formula  space group  theory  result
LuCrF$_{5}$  P4/mmm, #123  r2SCAN  mass density 3.81 g/cc; energy above the convex hull of competing phases 115 meV atom⁻¹; cohesive energy E$_{c}$ 5.32 eV per atom
MnO(OH)2  Cm  r2SCAN+rVV10  mean atomic volume 8.1 Å^3/atom
Nb5SiB2  I4/mcm  the RPA on formation and cohesion (on PBEsol's orbitals)  energy of formation from the elements within the RPA -0.72 eV per atom
IrTlGe$_{4}$  I4/mcm, #140  r2SCAN  shear modulus G 22 GPa; E-modulus 57 GPa
double perovskite Cs2KBiF6  -  r2SCAN  computed smallest valence-to-conduction band separation at the same k-point 5.61 eV
Mg3TeO6  R3  r2SCAN+rVV10  enthalpy of formation -2.39 eV per atom
PbCeBr$_{6}$  P$\bar{3}$1c, #163  r2SCAN+rVV10  mass density 4.94 g/cc; energy above the convex hull of competing phases 29 meV atom⁻¹; cohesive energy E$_{c}$ 3.51 eV per atom
Na$_{3}$Mn$_{8}$As$_{3}$Te$_{5}$  Pmm2, #25  r2SCAN+rVV10  mass density 4.74 g/cc; energy above the convex hull of competing phases 53 meV atom⁻¹; cohesive energy E$_{c}$ 3.37 eV per atom